Calculations on a (022̄1)-oriented surface of neodymium iron boride NdFe₁₂B₆ (R3̄m) with r2SCAN (remark: on (02−21), O next to Fe and Nd, H to Fe) yield a r2SCAN final-state (FS) energy of H₂O split into neighbouring adsorbates of -2.18 eV.
With r2SCAN, we obtain for intermetallic IrAl₅ (I4/mcm) a formation energy of -0.49 eV atom⁻¹.
With r2SCAN, we obtain for a (101̄4)-oriented surface of thorium niobium carbide ThNbC₂ (R3̄m) an E_surf of 1.08 J m⁻².
With r2SCAN+rVV10, we obtain for YPdGa2 (Cmcm) a cell volume per atom of 18.1 Å^3/atom.